Calculated properties

Ge4 Mo1 W1 (space group Cmmm), V_W^0 center, 36-site supercell
functional: r2SCAN meta-GGA
electronic density of states near the Fermi level (within about 0.4 eV): 0.187 states/eV per atom

Bi3 Lu1 O6 (space group R-3)
functional: HSE06 hybrid DFT
calculated largest Eg near the Fermi energy: 3.610 eV
calculated HOMO-LUMO gap: 3.610 eV